an O vacancy with added Cl near the interface of amorphous Al2O3 on amorphous InGaZnO4, 6.4 Å into the amorphous InGaZnO4 from interface 1 / TASK (remark: one site in one model; one charge is only metastable; the glass itself may hold the carrier; includes a wider rearrangement of the stack; the same calculation in HSE06 missed its lab check) / Fermi level above the amorphous InGaZnO₄ VBM at which charge states +3 and +2 have equal formation energy: -0.03 eV
O vacancy with added S near the amorphous SiO₂/amorphous InGaZnO₄ interface (model 2), 1.3 Å into the a-InGaZnO₄ from interface 2 / TASK (remark: one site in one model; a metastable level in HSE06; includes a wider rearrangement of the stack; an unsure charge correction; its depth differs with its charge; the same calculation in HSE06 missed its lab check) / Fermi level above the amorphous InGaZnO₄ VBM at which charge states +4 and +3 have equal formation energy: 1.40 eV
H_i near the a-HfO₂/a-InGaZnO₄ interface, 5.8 Å into the amorphous InGaZnO4 from interface 1, bonded to 1 O at charge +1, bonded to 1 Ga + 1 In + 1 Zn at charge -1 / r²SCAN (remark: one site in one model; one charge is only metastable; the glass itself may hold the carrier; the same calculation in HSE06 missed its lab check) / Fermi level above the amorphous InGaZnO₄ VBM at which charge states +1 and -1 have equal formation energy: 2.49 eV